Computed values

compound & symmetry & system & theory & energy of adsorption of OOH (r²SCAN meta-GGA) [eV] \\
\hline
1T-NbTe$_{2}$ & P$\bar{3}$m1, No. 164 & (0001) facet, slab: large & DFT (r2SCAN) & 4.68 \\
K$_{5}$Cu$_{10}$Mg$_{2}$Sb$_{4}$Se$_{2}$F$_{7}$ & I4/mmm, No. 139 & (001) facet, slab: large & DFT (r2SCAN) & 2.42 \\
GaIrO4 & Cmmm & (010) surface, slab: large & DFT (r2SCAN) & 4.22 \\
Ta$_{2}$TeSe$_{3}$ & P6$_{3}$/mmc, No. 194 & (0001) facet, slab: large & DFT (r2SCAN) & 4.44 \\